Computed values

[r2SCAN+rVV10] pristine NiAl (110) facet, Pt atom (in a molecule with no bond to the surface; bonded to 8 C) of intact adsorbed Pt(MeCp)Me3, adsorbed at a surface density of 1.08 × 10¹⁴ per cm²: shortest Pt–C bond length = 2.05 Å, Pt-C bond length (max) = 2.36 Å, vertical distance above the highest heavy atom of the adsorbate-free surface = 5.2 Å